{"formula": "orthorhombic ordered Ba0.5Ca0.5Au5", "sg": "Pmmm, no. 47", "case": "neutral interstitial oxygen, supercell of 24 atoms", "xc": "r2SCAN", "density of states within about 0.4 eV of the Fermi energy [states/eV per atom]": 0.278}
{"formula": "trigonal Mo5Nb4", "sg": "P-3m1, no. 164", "xc": "r2SCAN+SOC", "density of states within about 0.4 eV of the Fermi energy [states/eV per atom]": 0.547}
{"formula": "orthorhombic Cu2La2O5", "sg": "Pbam, no. 55", "case": "substitutional lead on the copper site, on 1 of 8 sublattice sites", "xc": "HSE06", "density of states within about 0.4 eV of the Fermi energy [states/eV per atom]": 0.161}
{"formula": "hexagonal C2SiV3", "sg": "P6_3/mmc, no. 194", "case": "neutral carbon vacancy, supercell of 48 atoms", "xc": "PBEsol", "density of states within about 0.4 eV of the Fermi energy [states/eV per atom]": 0.648}
{"formula": "tetragonal Au2Si2Y", "sg": "I4/mmm, no. 139", "case": "substitutional indium on the silicon site, on 1 of 10 sublattice sites", "xc": "HSE06", "density of states within about 0.4 eV of the Fermi energy [states/eV per atom]": 0.221}
{"formula": "tetragonal AuSi2SrZn", "sg": "I-4m2, no. 119", "case": "neutral gold vacancy, supercell of 25 atoms", "xc": "LDA", "density of states within about 0.4 eV of the Fermi energy [states/eV per atom]": 0.266}
{"formula": "trigonal Al3Ni2Ru", "sg": "P-3m1, no. 164", "case": "neutral nickel vacancy, supercell of 36 atoms", "xc": "optB88-vdW", "density of states within about 0.4 eV of the Fermi energy [states/eV per atom]": 0.469}
{"formula": "cubic B12Np", "sg": "Fm-3m, no. 225", "xc": "LDA", "remark": "doubtful: the run may have ended in a false, metastable or unconverged electronic or spin state", "density of states within about 0.4 eV of the Fermi energy [states/eV per atom]": 0.525, "maximum spin magnetic moment on a single atom [μB]": 0.051}